Computed values

MACE-MPA-0 (machine-learned potential) predicts that BiIn2Ni3 (P6/mmm, No. 191) ((0001) in-plane biaxial strain of +0.75%) has an energy relative to the unstrained cell of 1.005 meV/atom and a mean in-plane stress, positive in tension of 1.162 GPa. MACE-MPA-0 (machine-learned potential) gives VNiO4 (C2/m, No. 12) ([010] axis strained uniaxially by -1.5%) a volume of 11.7 Å³/atom.